Q: What does HSEsol give for a substitutional Y impurity at the La site in LaTiGe3 (space group P63/mmc) (1 of 6 replaced)?
A: The DOS near EF (about ±0.4 eV) is 0.216 states/eV per atom.

Q: What does DFT (PBEsol) give for neutral antisite Si on the Sb sublattice in Sc5Si2Sb (space group Fmmm) (supercell size: 32 atoms)?
A: The DOS near EF (about ±0.4 eV) is 1.215 states/eV per atom.